According to B3LYP-D4/C-PCM, acid hydrolysis of the Ga–N bond in the GaN cluster model GaCl2(H2O)-NHGa(OH)2(H2O) by aqueous H3O⁺ (hydrolytic pathway, 1 M etchant, 3 added explicit waters) (remark: this method missed its lab check; the metal has fewer neighbors than in many solids, so may react far more easily than its film; the metal may hold too few waters; ωB97M-V's barriers on metals are below measured ones; forms with a further bridge, which can be much lower, were left out) has a ΔG(lower → upper point) at T = 25 °C using the barrier-determining pair from ωB97M-V of 79.1 kJ/mol. At the B3LYP-D4/C-PCM level, the wet-etch step in which aqueous HF2⁻ breaks the Si-O bond of the SiO2 cluster model Si(OSiH3)(OH)2-OSiH3 (with 4 extra explicit water molecules and 1 M etchant, via an associative route) (remark: this method missed its lab check) shows a ΔG(lower → upper point) at T = 25 °C using the barrier-determining pair from ωB97M-V of 57.3 kJ/mol. According to B3LYP-D4/C-PCM, the aqueous cleavage of the Si-N bond of SiF3-N(SiH3)2 (a cluster model of silicon nitride) by HF with acetic acid (3 further explicit waters, etchant at 1 mol/L, its parts already together, associative path) (remark: this method missed its lab check; another of the molecules may react from a side branch more easily; ωB97M-V's Si-N barriers are far below those from measured etch rates) has a ΔG(lower → upper point) at T = 25 °C using the barrier-determining pair from ωB97M-V of 29.7 kJ/mol. At the B3LYP-D4/C-PCM level, aqueous-phase scission of the hafnium–oxygen bond in HfF3-OHf(OH)3 (a molecular model for HfO2) by H3PO4 (3 additional explicit H₂O, etchant at 1 mol L⁻¹, path starting with binding of the new group at the metal center) (remark: this method missed its lab check; the metal has fewer neighbors than in many solids, so may react far more easily than its film; the metal may hold too few waters; ωB97M-V's barriers on metals are below measured ones; forms with a further bridge, which can be much lower, were left out) shows a ΔG(lower → upper point) at T = 25 °C using the barrier-determining pair from ωB97M-V of 44.4 kJ/mol. At the B3LYP-D4/C-PCM level, Si–C bond scission in Si(OH)3-CH3, a molecular model of low-k organosilicate glass, via acidic hydrolysis with H3O⁺ in water (reactants plus 2 explicit H2O, etchant conc. 1 M, dissociative mechanism) (remark: this method missed its lab check; probably too high, as the hydronium must stay beside the bond) shows a ΔG(lower → upper point) at T = 25 °C using the barrier-determining pair from ωB97M-V of 162.1 kJ/mol. At the B3LYP-D4/C-PCM level, aqueous-phase Si–O bond scission in the SiO2 cluster model Si(OSiH3)(OH)2-OH by HF in the presence of HCl (reactants plus 3 explicit H2O, preformed etchant complex conc. 1 M, associative mechanism) (remark: this method missed its lab check) shows a ΔG(lower → upper point) at T = 25 °C using the barrier-determining pair from ωB97M-V of 64.3 kJ/mol. According to B3LYP-D4/C-PCM, the aqueous cleavage of the Si-N bond of SiF3-NHCH3 (a cluster model of SiCN) by acid hydrolysis with H3O⁺ (3 further explicit waters, etchant at 1 mol/L, associative path) (remark: this method missed its lab check; probably too high, as the hydronium must stay beside the bond; ωB97M-V's Si-N barriers are far below those from measured etch rates) has a ΔG(lower → upper point) at T = 25 °C using the barrier-determining pair from ωB97M-V of 59.3 kJ/mol. At the B3LYP-D4/C-PCM level, Si-H oxidation in Si(SiH3)2F-H by ethaneperoxoic acid with HF in water (Si cluster model) (+3 explicit H2O, [preassociated etchant] = 1 M, stepwise oxidation) (remark: this method missed its lab check) shows a ΔG(lower → upper point) at T = 25 °C using the barrier-determining pair from ωB97M-V of 79.4 kJ/mol.